First-principles data

At the r2SCAN ΔSCF on r2SCAN+rVV10 geometries level, a surface Hf atom (bonded to 6 O, and to F of the adsorbate; 1.0 Å below the adsorbate-free surface's top heavy atom) beside reacted ClF3 (split into ClF2 (on Hf and O) and F (on Hf)) on hydroxylated monoclinic HfO2(001), with 7.6 bridging OH per nm² (coverage 0.95 per nm²) (remark: its lab check passed, but had no case like this; other products may be lower; less sure for a transition metal in a compound) shows a XPS chemical shift of Hf 4f7/2 from the substrate component of -0.15 eV, an initial-state Hf 4f7/2 chemical shift referenced to the substrate signal of -0.48 eV and a Hf 4f7/2 core-level shift from the substrate line (final-state part only) of 0.33 eV.